Simulation summary

DFT-r2SCAN predicts that WPtS3Se [P3m1] has a density of states within about 0.2 eV of the Fermi energy of 0.150 states/eV per atom.

DFT-r2SCAN predicts that Ta₃Nb₂C₅ [Immm] (+2.25% biaxial (010) strain at constant perpendicular cell length) has a density of states within about 0.2 eV of the Fermi energy of 0.344 states/eV per atom, an E_strain of 28.40 meV per atom and an average of the two in-plane principal stresses (tension taken as positive) of 16.94 GPa.

LDA (VWN) predicts that MnAl [Pm3̄m] (+2.4% biaxial (001) strain at constant perpendicular cell length) has a density of states within about 0.2 eV of the Fermi energy of 1.093 states/eV per atom, a Fermi-surface average of vF of 2.525 10⁵ m/s, a DOS spin polarization near EF of -80.70 % and a largest on-site spin moment of 1.844 μ_B. Experimentally, unstrained MnAl (τ, P4/mmm) has an ordered moment of 1.94 μB (for Mn).

HSE12s predicts that ZrVCu₂Ge₄ [P4mm] has a density of states within about 0.2 eV of the Fermi energy of 0.147 states/eV per atom.

vdW-DF2 predicts that La3Cu2Ge4 [C2/m] has a density of states within about 0.2 eV of the Fermi energy of 0.467 states/eV per atom.

AM05 predicts that HfPd8 [I4/mmm] has a density of states within about 0.2 eV of the Fermi energy of 0.938 states/eV per atom.

DFT-PBEsol gives Y₂TeS [P6₃/mmc] a density of states within about 0.2 eV of the Fermi energy of 0.264 states/eV per atom, a VRH shear modulus G of 47.62 GPa, an E_VRH of 120.2 GPa, a C11 of 125.7 GPa, a C12 of 52.99 GPa and a C13 of 65.98 GPa.

v2-sregTM gives WNi₅Al₄ [P4/mmm] (ε_biax = +3% in the (001) plane) a density of states within about 0.2 eV of the Fermi energy of 0.632 states/eV per atom.

PBEsol+SOC gives NiAs-type VS a density of states within about 0.2 eV of the Fermi energy of 0.784 states/eV per atom.

TM gives YCoIn₅ [P4/mmm] (+2.4% [001] uniaxial strain) a density of states within about 0.2 eV of the Fermi energy of 0.382 states/eV per atom.

vdW-DF-C09 gives Pb₂CdNSb [P4/mmm] a density of states within about 0.2 eV of the Fermi energy of 0.311 states/eV per atom.

DFT-PBEsol predicts that AgCu5 [P-62m] has a density of states within about 0.2 eV of the Fermi energy of 0.313 states/eV per atom.

MGGAC predicts that CeNi [Cmcm] (under uniaxial strain of +1% in the [010] direction, other dimensions fixed) has a density of states within about 0.2 eV of the Fermi energy of 2.043 states/eV per atom and a Fermi-surface average of vF of 1.650 10⁵ m/s.

HISS gives Mn₂Al₃Ga₃ [P2/m] a density of states within about 0.2 eV of the Fermi energy of 0.320 states/eV per atom, a DOS spin polarization near EF of -18.55 % and a largest on-site spin moment of 3.862 μ_B.

PBEsol+D3(BJ) predicts that Hg₂ZnSb₂ [P3m1] (ε_biax = -1% in the (0001) plane) has a density of states within about 0.2 eV of the Fermi energy of 0.433 states/eV per atom.

DFT-PBEsol gives Fe₃PtPd₄ [Pmmm] (in the Fe₃PtNi₄ lattice) a density of states within about 0.2 eV of the Fermi energy of 0.845 states/eV per atom, a DOS spin polarization near EF of -29.95 % and a largest on-site spin moment of 2.855 μ_B.